Calculated properties

* SnGe5 in P3m1: SevenNet-l3i5 (machine-learned potential) minimum optical phonon frequency ω_min at the Γ point (imaginary modes negative) 45.01 1/cm
* Cu₂In₄SbAsTe₄ in No. 21: HSE06 hybrid DFT m_e* 0.05 m_e
* ScGe₂NbO₈ in No. 119: DFT (PBEsol) Debye temperature from elastic wave velocities 608.4 K
* PdCd in No. 51: PET-OMAD-S (machine-learned potential) formation energy from the elements -0.41 eV atom⁻¹
* HfZrCN in No. 31: HSE06 hybrid DFT (remark: doubtful: it includes the strain energy of another functional's geometry) formation energy from the elements -1.02 eV atom⁻¹
* Ti₄Ta₃VMn₂ in No. 38: MACE-MPA-0 (machine-learned potential) volume per atom 15.4 Å³ per atom
* K₂TaBiO₆ in No. 225: DFT (PBEsol) m_e* 0.26 m_e
* Au3Sn in P63/mmc: HSE06 hybrid DFT D(E) averaged from about 0.2 eV below to about 0.2 eV above E_F 0.280 states/eV per atom
* GaSbNP in P3m1: DFT-LDA formation energy from the elements 0.07 eV atom⁻¹
* PdPt₂Sn₄ in No. 8: DFT (PBEsol) volume per atom 20.4 Å³ per atom
* y-yttrium disilicate: r2SCAN+D3(BJ)-ATM formation energy from the elements -3.54 eV atom⁻¹
* CsZnSb in No. 187: HSE06 hybrid DFT formation energy from the elements -0.47 eV atom⁻¹